{"formula": "ZnCl2(cr)", "case": "framework structure, space group P21/c, 12 formula units per primitive cell", "xc": "rev-vdW-DF2", "ρ [g/cc]": 3.079, "unique-axis length [Å]": 11.157, "lowest zone-centre optical phonon wavenumber [cm⁻¹]": 33}
{"formula": "a free-standing (001) film of 8 cation layers cut from polar orthorhombic (Pca21) HfO2", "case": "polar axis c, 1×2 cell, with 1 × (O²⁻ added on the positive face and O²⁻ taken off on the negative face) per 52 Å² cell", "xc": "one-shot HSE06 on r²SCAN+rVV10 orbitals and geometries", "remark": "not checked against measurements; the k-mesh can miss a band edge", "electron affinity from the bulk CBM at the positive polar surface [eV]": 2.15, "electron affinity of the P− face measured from the bulk EC [eV]": 2.15}
{"formula": "α-quartz SiO2", "sg": "P3221", "case": "As on Si's site next to Ga on Si's site, charge 0, atom: As with 4 O at 1.65 to 1.70 Å, part of the defect", "xc": "PBEsol ΔSCF on r²SCAN geometries", "remark": "such values missed their lab check", "As 3d binding energy minus that of arsenic substituting for silicon in charge state +1 [eV]": -1.31}
{"formula": "beta-Si3N4", "sg": "P63/m", "case": "Au on Si's site", "xc": "hybrid DFT (HSE06)", "highest thermodynamically stable charge state [e]": 1, "lower end of the stable charge-state range [e]": -3}
{"formula": "wurtzite GaN with Y on 33.3% of the cation sites", "case": "(0001) film at +3% biaxial strain, one quasi-random Ga32Y16N48 cell, lowest unconstrained path found for polarization reversal in 48 formula units", "xc": "DFT (PBEsol)", "remark": "not checked against measurements", "ferroelectric switching energy barrier [meV per formula unit]": 46.1}
{"formula": "layered hexagonal (held flat) GaN with Sc on 33.3% of the cation sites", "case": "stress-free, one quasi-random Ga32Sc16N48 cell", "xc": "DFT (r2SCAN)", "remark": "not checked against measurements", "E − Ewz [meV per formula unit]": 211.4}
{"formula": "D019 MoRh3", "sg": "P6_3/mmc, no. 194", "xc": "hybrid DFT (HSE06)", "remark": "not checked against measurements; this method has a lower state, which isn't used", "AFS (sum of spin-up and spin-down) [Å⁻²]": 32.3, "average Fermi velocity [×10⁵ m/s]": 5.09, "density of states at the Fermi level [states/(eV atom)]": 0.676}
{"formula": "Cu4 on S-deficient monolayer MoS2 (freestanding, one S vacancy per 16 top S sites)", "case": "without surface reaction", "xc": "DFT (PBEsol)", "remark": "the same calculation in r2SCAN+rVV10 missed its lab check; the flat form isn't level", "energy of the heaped or upright form less the flat-lying form [eV]": -0.58}
{"formula": "adsorbate-free cubic-phase TaN(100) with structural distortion", "case": "surface Ta atom (bonded to 5 N, and to O of the adsorbate; 0.6 Å below the adsorbate-free surface's top heavy atom) beside reacted CO (turned into CNO (with N from the slab, on Ta)), areal coverage of 0.65 per square nanometer", "xc": "r²SCAN+rVV10", "remark": "the thin slab distorts; the surface is metastable, as it has a lower form; includes a rearrangement of the slab; other products may be lower", "smallest bond length d(Ta–N) [Å]": 2.20, "longest Ta-N bond distance [Å]": 2.36, "surface–adsorbate Ta–O bond length [Å]": 2.33}
{"formula": "molybdenum disilicide", "sg": "I4/mmm, no. 139", "case": "free-standing wire, 0.58 nm across and running along [110],, 9 atoms/cell, cell formula Mo3Si6", "xc": "PBEsol + non-self-consistent spin-orbit coupling on rescaled r²SCAN geometries", "remark": "partly reconstructed from the ideal cut", "N(EF) (with broadening, EF within the gap) [states/(eV atom)]": 0.0336}
{"formula": "alpha-gallium oxide", "case": "point defect As_Ga, q = +2", "xc": "hybrid DFT (HSE06)", "minimum principal value of the onsite force-constant tensor Φii of the arsenic atom [eV/Å²]": 33.2, "As self-force constant in the principal direction of intermediate stiffness [eV/Å²]": 36.8, "on-site force constant of As along the stiffest direction [eV/Å²]": 36.8}
{"formula": "single Re atom on free-standing graphene with a C monovacancy whose 3 edge atoms are substituted by N", "case": "at its adsorption site", "xc": "r²SCAN+rVV10", "remark": "this method missed its lab check", "out-of-plane distance from the centre plane of the sheet [Å]": 1.27}